When HfGeSi4N8 (space group R3m) is calculated with PET-MAD-S 1.6 (machine-learned potential), the elastic tensor component C44 is 180.2 GPa.
We ran PBEsol on CuAu-ordered AlAs2In and found that its mass per unit volume is 4.769 g/cm³, its average nearest-neighbor distance ⟨dNN⟩ is 2.512 Å, its cell length a is 4.158 Å, its unit cell dimension c is 5.874 Å and its average As-site bond length (4 nearest neighbors) is 2.547 Å.
When Cu7Zn (space group P2/m) (-1% [100] uniaxial strain) is calculated with r2SCAN, the electronic density of states near the Fermi level (within about 0.2 eV) is 0.307 states/eV per atom.
When InGa7Se4S4 (space group Cm) (+2% uniaxial strain along [010]) is calculated with PBE+D3(BJ), the longest Se bond length in the first coordination shell is 2.614 Å and the mean transverse strain ε_trans is -0.453 %.
We ran PET-OMat-S (machine-learned potential) on Ba2LaO6Sb (space group R-3) and found that its lowest Γ-point phonon frequency excluding acoustic modes (imaginary reported as negative) is 48.36 cm^-1.
When Nb2P3Ta (space group P-3m1) is calculated with PBE, the mean atomic volume is 16 Å³/atom.
We ran MACE-MPA-0 (machine-learned potential) on BiO3Ru (space group R3c) (-1.2% [0001] uniaxial strain) and found that its mean atomic volume is 13 Å³/atom.
We ran MACE-MPA-0 (machine-learned potential) on CNTi2 (space group P4/mmm) (+3% (001) biaxial strain) and found that its strain energy per atom is 34.94 meV per atom and its average in-plane stress (tensile positive) is 17.53 GPa.
We ran r2SCAN on Ru11Rh (space group Amm2) (-1.2% biaxial strain in the (010) plane) and found that its mean atomic volume is 13 Å³/atom.
We ran mBJ on GeN4Si2 (space group Cc) (-2.25% (001) biaxial strain, out-of-plane dimension fixed) (remark: doubtful) and found that its hole effective mass mh* harmonically averaged over directions is 1.429 m_e.
We ran GW (G₀W₀@PBE) on HfZrO4 (space group P-4m2) (at 3 GPa) and found that its calculated Eg is 5.9 eV.
When O4SiTi (space group Cmmm) (at the lattice parameters of GeSiO4) is calculated with HSE06, the calculated smallest direct gap is 2.784 eV.